Within rev-vdW-DF2, a two-dimensional (2D) nanosheet of PbBr2 (space group Cmce) (3 ML) is found to have an E_vac − E_CBM of 4.50 eV. Within vdW-DF-cx, the BiAs (1 0 0) surface (space group C2/m) (film thickness 3.6 Å) is found to have an E_vac − E_CBM of 4.52 eV. Measurements on SiO2 (amorphous) find an electron affinity of 0.9 eV (300 K, approximate). the alpha-quartz SiO2 (0001) surface (film thickness 5.5 Å) was studied in DFT (PBE), where its E_vac − E_CBM equals 4.27 eV. Within DFT (PBE), the (100) surface of MgZnO2 (space group Ama2) (8.2 Å film) is found to have an E_vac − E_CBM of 3.72 eV. The (100) surface of monoclinic InGaO3 (space group C2/m) (12.7 Å film) was studied in r2SCAN meta-GGA, where its E_vac − E_CBM equals 4.46 eV. Experimentally, InN (P63mc) has an electron affinity of 5.8 eV (approximate). the InN (11-20) surface (film thickness 9.0 Å) was studied in optB86b-vdW, where its E_vac − E_CBM equals 5.19 eV. Within DFT (PBE), the GaAl5As6 (10-10) surface (space group P31m) (film thickness 12.1 Å) is found to have an E_vac − E_CBM of 3.98 eV. Within HSE06@PBE, the (0001) surface of beta-Ge3N4 (space group P63/m) (7.8 Å film) is found to have an E_vac − E_CBM of 5.03 eV. The (001) surface of rutile GeO2 (space group P42/mnm) (7.2 Å film) was studied in DFT (PBEsol), where its E_vac − E_CBM equals 6.41 eV. the SnGeTe2 (0 1 0) surface (space group Cm) (film thickness 8.6 Å) was studied in DFT (PBE), where its E_vac − E_CBM equals 4.04 eV. Within PBE+D3(BJ), a sheet of ZrGeTe4 (space group Cmc21) (1 layer) is found to have an E_vac − E_CBM of 3.99 eV. A two-dimensional (2D) nanosheet of Sn2Ge2SSe3 (space group Pm) (thickness 1 layer) was studied in rev-vdW-DF2 (remark: doubtful), where its E_vac − E_CBM equals 3.43 eV. the AlGaO3 (0001) surface (space group R-3) (film thickness 4.4 Å) was studied in HSE06@PBE, where its E_vac − E_CBM equals 2.64 eV. The (010) surface of InGaAlN3 (space group Cm) (9.7 Å film) was studied in DFT (PBE), where its E_vac − E_CBM equals 4.22 eV. Within DFT (PBEsol), the GaInSb2 (11-20) surface (space group P3m1) (film thickness 4.5 Å) is found to have an E_vac − E_CBM of 3.82 eV. Within DFT (PBEsol), the ZnSiPAs (11-20) surface (space group R3m) (film thickness 3.9 Å) is found to have an E_vac − E_CBM of 4.42 eV.